Calculated properties

- Ta6C2N(11-20) surface in P312, d_slab = 10.8 Å: r2SCAN E_vac − E_F 3.65 eV
- MoSTe in P63mc, 2D sheet, 3 monolayers: PBEsol E_vac − E_F 3.42 eV
- ZnSnPAs(11-20) surface in R3m, d_slab = 6.2 Å: PBEsol E_vac − E_F 5.18 eV
- Pd3P(010) surface in Pnma, d_slab = 7.4 Å: PBEsol E_vac − E_F 4.81 eV